Computed values

compound, space group, system, functional, remark, result
(100) Ti₂GeSi₃ surface, No. 5, slab thickness = 4.2 Å, DFT-r2SCAN, -, density of states within about 0.2 eV of the Fermi energy 0.531 states/eV per atom
gallium germanide (Ga₃Ge₂), No. 166, -, DFT-PBE, -, density of states within about 0.2 eV of the Fermi energy 0.426 states/eV per atom
L12 LaPd3, Pm-3m, -, DFT-r2SCAN, doubtful, density of states within about 0.2 eV of the Fermi energy 0.227 states/eV per atom
titanium iridium oxide (TiIrO₄), No. 65, "(010) slab, slab thickness = 9.7 Å", DFT-PBEsol, -, density of states within about 0.2 eV of the Fermi energy 0.506 states/eV per atom
Ge₂MoCrTe₆, No. 146, -, DFT-PBE, -, density of states within about 0.2 eV of the Fermi energy 0.342 states/eV per atom; spin polarisation in the vicinity of the Fermi level 6.53 %; maximum local spin moment 3.090 μB
Mo (molybdenum), -, "film, in (001) orientation,, thickness of about 8 Å, with substitution of the outermost Mo by Ag", DFT-PBE, -, density of states within about 0.2 eV of the Fermi energy 0.893 states/eV per atom
hcp Pd, P63/mmc, "(10-10) surface, 9.4 Å film", DFT (LDA), "doubtful: the cells may differ in a second way, such as a distortion that only some of them made, so their differences needn't come from the stated change", density of states within about 0.2 eV of the Fermi energy 1.722 states/eV per atom
zirconium titanium selenide (ZrTiSe₄), No. 10, -, DFT (LDA), -, density of states within about 0.2 eV of the Fermi energy 0.237 states/eV per atom
NbSe₂ (niobium diselenide), No. 194, "2D sheet, 1 layer thick", PBE+D3(BJ), -, density of states within about 0.2 eV of the Fermi energy 0.887 states/eV per atom
intermetallic AuNiSn, -, "film, in (001) orientation,, thickness of about 12 Å, with substitution of the outermost Sn by In", DFT (LDA), doubtful, density of states within about 0.2 eV of the Fermi energy 0.673 states/eV per atom
Ti3HfCN3, R3m, "(11-20) surface, 4.6 Å film", DFT-PBE, -, density of states within about 0.2 eV of the Fermi energy 0.435 states/eV per atom
Bi₂O₂Te (bismuth oxytelluride), No. 139, -, PBE+D3(BJ), -, density of states within about 0.2 eV of the Fermi energy 0.051 states/eV per atom
(0001) hexagonal tantalum disilicide surface, -, slab thickness = 4.4 Å, DFT-PBE, -, density of states within about 0.2 eV of the Fermi energy 0.604 states/eV per atom
(010) intermetallic Pt₃Au₂Ag surface, No. 38, slab thickness = 5.5 Å, BLYP, -, density of states within about 0.2 eV of the Fermi energy 0.749 states/eV per atom
intermetallic MnV, No. 221, -, DFT-PBEsol, -, density of states within about 0.2 eV of the Fermi energy 0.360 states/eV per atom; mean Fermi velocity ⟨v_F⟩ 5.082 10⁵ m/s
dhcp copper, -, -, DFT-PBE, -, density of states within about 0.2 eV of the Fermi energy 0.312 states/eV per atom; mean Fermi velocity ⟨v_F⟩ 9.812 10⁵ m/s
(111) L12 NiAu₃ surface, -, slab thickness = 4.6 Å, DFT-PBEsol, doubtful, density of states within about 0.2 eV of the Fermi energy 1.008 states/eV per atom
(001) CrB-type nickel monoboride surface, -, slab thickness = 10.4 Å, DFT-PBEsol, -, density of states within about 0.2 eV of the Fermi energy 0.320 states/eV per atom
hafnium vanadium sulfide (HfVS₄), No. 10, "2D sheet, 1 layer thick", PBE+D3(BJ), -, density of states within about 0.2 eV of the Fermi energy 0.462 states/eV per atom; spin polarisation in the vicinity of the Fermi level 90.96 %; maximum local spin moment 1.031 μB
(110) intermetallic WMo₂ surface, No. 139, slab thickness = 11.1 Å, DFT (LDA), -, density of states within about 0.2 eV of the Fermi energy 0.778 states/eV per atom
MoPI, No. 186, "2D sheet, N = 2 layers", DFT-r2SCAN, -, density of states within about 0.2 eV of the Fermi energy 0.489 states/eV per atom
(001) intermetallic CoAl₅ surface, No. 10, slab thickness = 6.5 Å, DFT-r2SCAN, -, density of states within about 0.2 eV of the Fermi energy 0.568 states/eV per atom
zinc iron telluride (ZnFeTe₂), No. 164, "(112̄0) slab, slab thickness = 4.2 Å", DFT-PBEsol, doubtful, density of states within about 0.2 eV of the Fermi energy 1.175 states/eV per atom
NaTl-type LiZn, No. 227, -, DFT-r2SCAN, -, density of states within about 0.2 eV of the Fermi energy 0.300 states/eV per atom; mean Fermi velocity ⟨v_F⟩ 10.46 10⁵ m/s
(0001) intermetallic Li₅Sn₂ surface, No. 166, slab thickness = 6.6 Å, PBE+SOC, -, density of states within about 0.2 eV of the Fermi energy 0.409 states/eV per atom
Ag3Cd, P63/mmc, "(0001) surface, 4.8 Å film", RPBE, doubtful, density of states within about 0.2 eV of the Fermi energy 0.394 states/eV per atom
Zr2CN, R-3m, "(11-20) surface, 6.5 Å film", DFT-PBE, doubtful, density of states within about 0.2 eV of the Fermi energy 0.494 states/eV per atom
L10 NiFe, P4/mmm, "(110) surface, 10.5 Å film", DFT-PBE, -, density of states within about 0.2 eV of the Fermi energy 0.799 states/eV per atom; maximum local spin moment 2.966 μB
(110) intermetallic CoCu₂Ti surface, No. 99, slab thickness = 6.4 Å, DFT-r2SCAN, doubtful, density of states within about 0.2 eV of the Fermi energy 0.462 states/eV per atom
D022 NbPd₃, -, -, DFT-PBE, -, density of states within about 0.2 eV of the Fermi energy 0.493 states/eV per atom; mean Fermi velocity ⟨v_F⟩ 4.416 10⁵ m/s
hafnium platinum germanide (HfPtGe₂), No. 31, -, PW91, -, density of states within about 0.2 eV of the Fermi energy 0.366 states/eV per atom
Mo₂ReS₃Se₃, No. 8, "2D sheet, N = 2 layers", rev-vdW-DF2, -, density of states within about 0.2 eV of the Fermi energy 0.624 states/eV per atom